crystal & symmetry & system & method & remark & result & experiment \\
\hline
tetragonal K$_{4}$H$_{3}$F & I4/mmm, #139 & - & r²SCAN+SOC & - & atomic volume 21.4 A^3/atom & - \\
monoclinic AgLaSrS$_{3}$ & C2/m, #12 & - & PBEsol+D3(BJ) & - & hole effective mass m$_{h}$* harmonically averaged over directions 0.476 m0 & - \\
SrAl2C2 & P-3m1 & - & DFT-PBEsol & - & atomic volume 13.9 A^3/atom & - \\
monoclinic Sn$_{2}$BaO$_{3}$ & C2/c, #15 & - & TASK & - & theoretical band gap 1.99 eV & - \\
hexagonal Al$_{3}$AgMg$_{3}$Ge$_{2}$ & P$\bar{6}$2m, #189 & - & PET-MAD-S 1.6 (machine-learned potential) & - & c$_{44}$ 29.39 GPa; VRH Poisson's ratio 0.307; longitudinal sound velocity v$_{l}$ (polycrystalline) 5.134 km s⁻¹; transverse wave speed c$_{T}$ in a polycrystalline solid 2.706 km s⁻¹; Debye temperature from elastic constants 342.9 K & - \\
trigonal Mo$_{3}$TiSe$_{2}$Te$_{6}$ & P3m1, #156 & -2% [1$\bar{1}$00] uniaxial strain & optB88-vdW & - & theoretical band gap 0.00 eV & - \\
cubic SnZnCuRu & F$\bar{4}$3m, #216 & - & optB88-vdW & - & density of states within about 0.2 eV of the Fermi energy 0.550 states/eV per atom; average electron speed at the Fermi level 5.785 10⁵ m/s & - \\
tetragonal Al$_{3}$MgSr & I$\bar{4}$m2, #119 & - & PET-MAD-S 1.6 (machine-learned potential) & - & bulk elastic modulus 46 GPa & - \\
tetragonal Zn$_{2}$MgO$_{3}$ & I$\bar{4}$m2, #119 & - & HSE06+BSE & - & index of refraction at 589 nm (excitons included) 2.071 & - \\
orthorhombic Ga$_{2}$BN$_{2}$P & Imm2, #44 & +2% [001] uniaxial strain & DFT (r2SCAN) & without LO-TO splitting & maximum zone-center phonon frequency (no LO-TO splitting) 805 cm^-1 & - \\
MgCd4Te5 & R3m & +2.25% uniaxial strain along [1-100], other dimensions held & DFT-PBEsol & - & lowest optical-branch frequency at the BZ center (negative for an imaginary mode) 20.92 cm^-1 & - \\
Ca4Zr3PbO12 & Im-3m & - & evGW0@PBEsol & - & theoretical band gap 4.25 eV & - \\
orthorhombic CuLuBaSe$_{3}$ & Cmcm, #63 & - & r²SCAN+D3(BJ) & - & atomic volume 24.7 A^3/atom & - \\
tetragonal AlInBeS$_{4}$ & I$\bar{4}$, #82 & - & DFT (r2SCAN) & - & ΔH$_{f}$ -1.09 eV per atom & - \\
LuGdO4 & Cm & - & SevenNet-0 (machine-learned potential) & - & atomic volume 12.8 A^3/atom & - \\
tetragonal Al$_{2}$PdFe & P4/mmm, #123 & - & hybrid DFT (HSE06) & - & theoretical band gap 0.00 eV & - \\
cubic Y$_{3}$MgC & Pm$\bar{3}$m, #221 & - & DFT-PBEsol & - & density of states within about 0.2 eV of the Fermi energy 1.387 states/eV per atom; G$_{VRH}$ 34.34 GPa; polycrystalline Young's modulus (Hill) 88.36 GPa; c$_{11}$ 101.9 GPa; c$_{12}$ 52.45 GPa; c$_{44}$ 42.80 GPa & - \\
cubic niobium monoxide (NbO) & Pm$\bar{3}$m, #221 & +0.5% [111] uniaxial strain & DFT (r2SCAN) & - & unit-cell edge length a 4.221 Å; D$_{calc}$ 7.214 g/cm^3; average nearest-neighbor distance 2.110 Å; shortest Nb nearest-neighbour distance 2.110 Å; maximum first-shell Nb–neighbour separation r$_{max}$ 2.110 Å; mean lateral strain ε$_{lat}$ -0.148 % & NbO (NaCl type with ordered vacancies, Pm-3m): a = 4.2 Å (at 1:1 composition, vacancies on both sublattices); unstrained NbO (cubic, Pm-3m): density 7.3 g/cm³ (theoretical density) \\
cubic Cd$_{3}$MgSe$_{4}$ & P$\bar{4}$3m, #215 & - & DFT (r2SCAN) & - & G$_{VRH}$ 15.86 GPa; polycrystalline Young's modulus (Hill) 43.12 GPa; c$_{11}$ 63.00 GPa; c$_{12}$ 45.23 GPa; c$_{44}$ 23.35 GPa & - \\
rhombohedral TlCs$_{3}$F$_{4}$ & R3m, #160 & biaxially strained by +2% in the (0001) plane & optB88-vdW & - & theoretical direct band gap 4.813 eV & - \\
trigonal Ga$_{2}$LaBaGe$_{2}$ & P$\bar{3}$m1, #164 & - & PET-OMat-S (machine-learned potential) & - & atomic volume 26.1 A^3/atom & - \\
CdIn2GeN4 & I-42m & - & PET-MAD-S 1.6+D3(BJ) (machine-learned potential) & - & atomic volume 14.2 A^3/atom & - \\
CuBiOTe & P4/nmm & -1.5% uniaxial strain along [100] & HSEsol+SOC & - & atomic volume 18.8 A^3/atom & - \\
tetragonal NiIr$_{2}$ScB & P4/mmm, #123 & - & hybrid DFT (HSE06) & - & density of states within about 0.2 eV of the Fermi energy 0.102 states/eV per atom & - \\
rhombohedral CuNa$_{5}$Sb$_{2}$ & R$\bar{3}$m, #166 & - & DFT-PBEsol & doubtful: two programs disagree under PBEsol & c-axis phonon thermal conductivity κ$_{ph}$ at T = 300 K 0.735 W/(m K) & - \\
triclinic H$_{2}$InCl$_{5}$ & P1, #1 & constrained to the H$_{2}$GaCl$_{5}$ lattice & rVV10 & - & lowest optical-branch frequency at the BZ center (negative for an imaginary mode) 54.68 cm^-1 & - \\
HfTiNi4 & F-43m & - & SCAN & doubtful: it includes the strain energy of another functional's geometry & ΔH$_{f}$ -0.45 eV per atom & - \\
monoclinic AlIn$_{2}$PAs$_{2}$ & Cm, #8 & - & hybrid DFT (HSE06) & - & CBM effective mass 0.08 m0 & - \\
orthorhombic GaSc$_{2}$P & Cmcm, #63 & - & LAK & - & density of states within about 0.2 eV of the Fermi energy 0.482 states/eV per atom & - \\
chalcopyrite copper gallium diselenide & - & pressure: 1 GPa & DFT (r2SCAN) & - & c$_{33}$ 102.8 GPa; c$_{44}$ 44.55 GPa; VRH Poisson's ratio 0.310; longitudinal sound velocity v$_{l}$ (polycrystalline) 4.588 km s⁻¹; transverse wave speed c$_{T}$ in a polycrystalline solid 2.409 km s⁻¹; Debye temperature from elastic constants 288.3 K & CuGaSe2 (chalcopyrite, I-42d) at ambient pressure: Debye temperature 262 K (calorimetric, 0 K value, low-temperature specific heat) \\
hexagonal GaNbTiC & P$\bar{6}$m2, #187 & - & PET-OMat-S (machine-learned potential) & - & ΔH$_{f}$ -0.69 eV per atom & - \\
CuInTe2 & R3m & - & DFT (LDA) & doubtful: it includes the strain energy of another functional's geometry & ΔH$_{f}$ -0.16 eV per atom & CuInTe2 (I-42d): formation enthalpy -107.1 kJ/mol \\